| formula | symmetry | case | functional | computed band-gap energy [eV] |
|---|---|---|---|---|
| Na2CO3 | C2/m | -1.5% biaxial strain in the (001) plane | DFT (PBE) | 3.88 |